Within PBEsol, Cu4 S3 Se5 Si2 Zn2 in P1 (+6.75% shear strain between [001] and [100]) (remark: without LO-TO splitting) is found to have an ω_max(Γ) of 469 cm^-1.

PbSi3CGe3 in Pmm2 was studied in HSE06 (remark: without LO-TO splitting), where its ω_max(Γ) equals 763 cm^-1.

Br6 Na2 Sn1 Sr1 in R3 was studied in HSE06 (remark: without LO-TO splitting), where its ω_max(Γ) equals 153 cm^-1.

Hg3ZnS3Se in P3m1 was studied in Stillinger-Weber (force field) (remark: without LO-TO splitting), where its ω_max(Γ) equals 440 cm^-1.